Simulation summary

We ran r2SCAN on HfZrN<sub>2</sub>O (I4mm, tetragonal) and found that its elastic stiffness c33 is 282.2 GPa, its elastic stiffness c44 is 20.00 GPa, its Poisson's ratio (Voigt–Reuss–Hill average) is 0.380, its polycrystalline longitudinal sound velocity is 6.109 km/s, its shear sound speed (polycrystalline) is 2.685 km/s and its elastic-constant Debye temperature T<sub>D</sub> is 347.8 K.
When Nb<sub>3</sub>AlN<sub>2</sub> (P6<sub>3</sub>/mmc, hexagonal) is calculated with HSEsol, the elastic stiffness c33 is 382.9 GPa, the elastic stiffness c44 is 149.1 GPa, the Poisson's ratio (Voigt–Reuss–Hill average) is 0.296, the polycrystalline longitudinal sound velocity is 7.315 km/s, the shear sound speed (polycrystalline) is 3.939 km/s and the elastic-constant Debye temperature T<sub>D</sub> is 560.8 K.
We ran r2SCAN on LiZr<sub>4</sub>TiGe<sub>4</sub> (P4/m, tetragonal) and found that its elastic stiffness c33 is 211.5 GPa, its elastic stiffness c44 is 111.1 GPa, its Poisson's ratio (Voigt–Reuss–Hill average) is 0.215, its polycrystalline longitudinal sound velocity is 6.030 km/s, its shear sound speed (polycrystalline) is 3.634 km/s and its elastic-constant Debye temperature T<sub>D</sub> is 453.0 K.
When Ni<sub>2</sub>AgAl<sub>3</sub> (P3m1, trigonal) is calculated with PBEsol, the elastic stiffness c33 is 267.4 GPa, the elastic stiffness c44 is 47.53 GPa, the Poisson's ratio (Voigt–Reuss–Hill average) is 0.335, the polycrystalline longitudinal sound velocity is 5.574 km/s, the shear sound speed (polycrystalline) is 2.775 km/s and the elastic-constant Debye temperature T<sub>D</sub> is 387.3 K.
When Al<sub>5</sub>PtPd<sub>2</sub> (I4/mmm, tetragonal) is calculated with PBEsol, the elastic stiffness c33 is 187.7 GPa, the elastic stiffness c44 is 65.71 GPa, the Poisson's ratio (Voigt–Reuss–Hill average) is 0.321, the polycrystalline longitudinal sound velocity is 5.472 km/s, the shear sound speed (polycrystalline) is 2.807 km/s and the elastic-constant Debye temperature T<sub>D</sub> is 384.3 K.
When MoZn<sub>5</sub> (P-62m, hexagonal) is calculated with r2SCAN, the elastic stiffness c33 is 235.0 GPa, the elastic stiffness c44 is 70.13 GPa, the Poisson's ratio (Voigt–Reuss–Hill average) is 0.320, the polycrystalline longitudinal sound velocity is 4.798 km/s, the shear sound speed (polycrystalline) is 2.470 km/s and the elastic-constant Debye temperature T<sub>D</sub> is 340.0 K.
We ran PBEsol on Ni2AgIn2 (P3m1) and found that its elastic stiffness c33 is 214.5 GPa, its elastic stiffness c44 is 32.16 GPa, its Poisson's ratio (Voigt–Reuss–Hill average) is 0.354, its polycrystalline longitudinal sound velocity is 4.283 km/s, its shear sound speed (polycrystalline) is 2.035 km/s and its elastic-constant Debye temperature T<sub>D</sub> is 267.0 K.
When TaTe<sub>2</sub> (tantalum ditelluride) (R-3m, rhombohedral) is calculated with r²SCAN+D3(BJ), the elastic stiffness c33 is 42.54 GPa, the elastic stiffness c44 is 13.04 GPa and the Poisson's ratio (Voigt–Reuss–Hill average) is 0.221.
We ran PBEsol on Nb<sub>2</sub>Ti<sub>2</sub>BiSb (I4mm, tetragonal) and found that its elastic stiffness c33 is 214.2 GPa, its elastic stiffness c44 is 3.97 GPa and its Poisson's ratio (Voigt–Reuss–Hill average) is 0.414.
When Ti<sub>5</sub>Se<sub>4</sub> (I4/m, tetragonal) is calculated with r2SCAN, the elastic stiffness c33 is 167.2 GPa, the elastic stiffness c44 is 62.18 GPa, the Poisson's ratio (Voigt–Reuss–Hill average) is 0.286, the polycrystalline longitudinal sound velocity is 5.162 km/s, the shear sound speed (polycrystalline) is 2.824 km/s and the elastic-constant Debye temperature T<sub>D</sub> is 356.4 K.
We ran PBEsol on ZrVCu<sub>2</sub>Si<sub>4</sub> (P4mm, tetragonal) and found that its elastic stiffness c33 is 230.8 GPa, its elastic stiffness c44 is 124.2 GPa, its Poisson's ratio (Voigt–Reuss–Hill average) is 0.225, its polycrystalline longitudinal sound velocity is 7.152 km/s, its shear sound speed (polycrystalline) is 4.263 km/s and its elastic-constant Debye temperature T<sub>D</sub> is 586.3 K.
We ran r2SCAN on V<sub>7</sub>Cu (I4/mmm, tetragonal) and found that its elastic stiffness c33 is 262.0 GPa, its elastic stiffness c44 is 34.79 GPa, its Poisson's ratio (Voigt–Reuss–Hill average) is 0.387, its polycrystalline longitudinal sound velocity is 6.160 km/s, its shear sound speed (polycrystalline) is 2.649 km/s and its elastic-constant Debye temperature T<sub>D</sub> is 378.6 K.
We ran HSE06 on SrPtBr<sub>6</sub> (R-3, rhombohedral) and found that its elastic stiffness c33 is 38.55 GPa, its elastic stiffness c44 is 11.87 GPa, its Poisson's ratio (Voigt–Reuss–Hill average) is 0.306, its polycrystalline longitudinal sound velocity is 2.516 km/s, its shear sound speed (polycrystalline) is 1.330 km/s and its elastic-constant Debye temperature T<sub>D</sub> is 140.2 K.
When LiIrSn<sub>2</sub>O<sub>6</sub> (R3, rhombohedral) is calculated with r2SCAN, the elastic stiffness c33 is 195.8 GPa, the elastic stiffness c44 is 88.15 GPa, the Poisson's ratio (Voigt–Reuss–Hill average) is 0.290, the polycrystalline longitudinal sound velocity is 5.627 km/s, the shear sound speed (polycrystalline) is 3.058 km/s and the elastic-constant Debye temperature T<sub>D</sub> is 452.8 K.
When Mg3HfAu4 (P4/mmm) is calculated with PBEsol, the elastic stiffness c33 is 128.7 GPa, the elastic stiffness c44 is 61.83 GPa and the Poisson's ratio (Voigt–Reuss–Hill average) is 0.384.
We ran PBEsol on MoPt2Al4 (R-3m) and found that its elastic stiffness c33 is 271.9 GPa, its elastic stiffness c44 is 67.44 GPa, its highest Gamma-point phonon wavenumber of the calculated cell is 369.5 cm^-1, its Poisson's ratio (Voigt–Reuss–Hill average) is 0.309, its polycrystalline longitudinal sound velocity is 5.419 km/s and its shear sound speed (polycrystalline) is 2.849 km/s.
We ran rev-vdW-DF2 on COTe (R3m) and found that its elastic stiffness c33 is 32.92 GPa, its elastic stiffness c44 is 3.20 GPa and its Poisson's ratio (Voigt–Reuss–Hill average) is 0.152.
We ran PBEsol on Y<sub>6</sub>Ir<sub>4</sub>AgAu (I4/mmm, tetragonal) (with the lattice vectors of Y<sub>6</sub>Cu<sub>4</sub>AgAu) and found that its elastic stiffness c33 is 141.2 GPa, its elastic stiffness c44 is 42.97 GPa, its Poisson's ratio (Voigt–Reuss–Hill average) is 0.341, its polycrystalline longitudinal sound velocity is 3.814 km/s, its shear sound speed (polycrystalline) is 1.872 km/s and its elastic-constant Debye temperature T<sub>D</sub> is 227.0 K.
We ran r2SCAN on Ti<sub>4</sub>Ru<sub>2</sub>NiAl<sub>9</sub> (P4mm, tetragonal) and found that its elastic stiffness c33 is 191.5 GPa, its elastic stiffness c44 is 106.6 GPa, its Poisson's ratio (Voigt–Reuss–Hill average) is 0.282, its polycrystalline longitudinal sound velocity is 6.966 km/s, its shear sound speed (polycrystalline) is 3.837 km/s and its elastic-constant Debye temperature T<sub>D</sub> is 519.2 K.
We ran PBEsol on Y<sub>3</sub>Os<sub>2</sub>Au (P4/mmm, tetragonal) and found that its elastic stiffness c33 is 158.1 GPa, its elastic stiffness c44 is 52.70 GPa, its Poisson's ratio (Voigt–Reuss–Hill average) is 0.320, its polycrystalline longitudinal sound velocity is 4.013 km/s, its shear sound speed (polycrystalline) is 2.067 km/s and its elastic-constant Debye temperature T<sub>D</sub> is 253.2 K.
When Pt<sub>4</sub>Cd<sub>3</sub>Al (I4/mmm, tetragonal) is calculated with optPBE-vdW, the elastic stiffness c33 is 202.3 GPa, the elastic stiffness c44 is 55.16 GPa, the shear sound speed (polycrystalline) is 1.868 km/s and the elastic-constant Debye temperature T<sub>D</sub> is 242.8 K.
We ran PBEsol on Lu6Cu2ZnAg3 (I4mm) and found that its elastic stiffness c33 is 114.8 GPa, its elastic stiffness c44 is 46.03 GPa, its Poisson's ratio (Voigt–Reuss–Hill average) is 0.320, its polycrystalline longitudinal sound velocity is 3.485 km/s, its shear sound speed (polycrystalline) is 1.794 km/s and its elastic-constant Debye temperature T<sub>D</sub> is 219.2 K.
We ran HSE06 on InHBr<sub>2</sub> (I4/mcm, tetragonal) and found that its elastic stiffness c33 is 13.75 GPa, its elastic stiffness c44 is 4.45 GPa, its Poisson's ratio (Voigt–Reuss–Hill average) is 0.321, its polycrystalline longitudinal sound velocity is 2.301 km/s, its shear sound speed (polycrystalline) is 1.181 km/s and its elastic-constant Debye temperature T<sub>D</sub> is 128.7 K.
We ran PBEsol on VGe<sub>2</sub> (vanadium digermanide) (P6<sub>2</sub>22, hexagonal) and found that its elastic stiffness c33 is 371.5 GPa, its elastic stiffness c44 is 108.5 GPa, its Poisson's ratio (Voigt–Reuss–Hill average) is 0.197, its polycrystalline longitudinal sound velocity is 6.289 km/s, its shear sound speed (polycrystalline) is 3.863 km/s and its elastic-constant Debye temperature T<sub>D</sub> is 524.0 K.